Q: What does HSE give for a Sc–H defect pair (Sc_Hf–H_i) in HZO (HfZrO4) (space group Pc, #7) (polar orthorhombic phase, Hf and Zr in alternate (001) planes, charge -1, spin 1/2, about C1 symmetry, nucleus: H with 1 O at 1.00 Å, 1 Sc at 2.36 Å and 1 Hf at 2.42 Å, part of the defect, 2.6 Å from the atom with the most spin) (remark: this charge is never the stable one)?
A: The eigenvalue of A(¹H) closest to zero is -10.0 MHz, the ¹H principal hyperfine coupling constant (intermediate in magnitude) is -13.8 MHz and the largest-magnitude eigenvalue of A(¹H) is 39.3 MHz.

Q: What does PBEsol on HSE06 geometries give for interstitial O (charge -2; 0.6 Å into the amorphous Al2O3 from the interface; nearest its centre are O at 0.0 Å, Al at 1.8 Å and Al at 1.9 Å) in a stack of amorphous InGaZn4O7 capped with amorphous Al2O3 (remark: atoms' shifts narrowly missed their lab check; one small model of the interface; includes a wider rearrangement of the stack)?
A: The defect-induced initial-state Al 2p CLS of a single atom at 1.8 Å from the centre of the defect is -0.81 eV, the defect-induced initial-state Al 2p CLS of a single atom at 1.9 Å from the centre of the defect is -0.55 eV, the defect-induced initial-state Ga 2p CLS of a single atom at 2.0 Å from the centre of the defect is -1.04 eV, the defect-induced initial-state O 1s CLS of a single atom at 2.4 Å from the centre of the defect is -1.09 eV, the defect-induced initial-state O 1s CLS of a single atom at 2.5 Å from the centre of the defect is -0.39 eV and the defect-induced initial-state O 1s CLS of a single atom at 2.6 Å from the centre of the defect is -1.24 eV.